Calculated properties

Nb<sub>2</sub>Co<sub>2</sub>GaSb (I-42d, No. 122)
functional: vdW-DF2
remark: doubtful
mean electron mass: 0.29 m_e

ordered CuGaTe<sub>1.5</sub>S<sub>0.5</sub> (C2, No. 5)
functional: HSE12s
mean electron mass: 0.14 m_e

KCoSe<sub>2</sub> (R3m, No. 160)
functional: HSE06
mean electron mass: 0.42 m_e

CdHg<sub>2</sub>SnTe<sub>4</sub> (I-4, No. 82)
functional: r²SCAN
mean electron mass: 0.24 m_e

NaZnAsO<sub>4</sub> (I-4, No. 82)
functional: r²SCAN
mean electron mass: 0.45 m_e

CdSiPSb (I212121)
functional: PBEsol
mean electron mass: 0.08 m_e

ordered In<sub>1.5</sub>Al<sub>0.5</sub>S<sub>3</sub> (R3, No. 146)
functional: PBEsol
mean electron mass: 0.10 m_e

K<sub>2</sub>LiF<sub>3</sub> (C2/c, No. 15)
functional: PBEsol+D3(BJ)
mean electron mass: 0.59 m_e

PbB<sub>2</sub>ZrSO<sub>5</sub> (P1, No. 1)
functional: TASK
mean electron mass: 1.72 m_e

Mg3CdO4 (P4/nmm)
functional: r²SCAN
mean electron mass: 0.34 m_e

K<sub>2</sub>InH<sub>5</sub> (P4/mmm, No. 123)
functional: PBEsol
mean electron mass: 0.40 m_e

Ba3HfZrSnO9 (P3m1)
functional: PBEsol
mean electron mass: 0.78 m_e

TiAuIn (F-43m, No. 216)
functional: TASK
mean electron mass: 0.78 m_e

TlGa3Al2As6 (P3m1)
functional: HISS
mean electron mass: 0.11 m_e

ordered AgAlSeTe<sub>0.5</sub>S<sub>0.5</sub> (P1, No. 1)
functional: rev-vdW-DF2
mean electron mass: 0.15 m_e

Zn<sub>2</sub>SiO<sub>4</sub> (I-42m, No. 121)
functional: r²SCAN
mean electron mass: 0.37 m_e